Compound	Method	Remark	n-type Schottky barrier [eV]	p-type Schottky barrier [eV]
Fm-3m Pt(111) on Fm-3m CdO(100)	r2SCAN+rVV10 with HSE06 band edges	this method failed a lab check: a barrier's change between two metals on one substrate	-0.627	1.50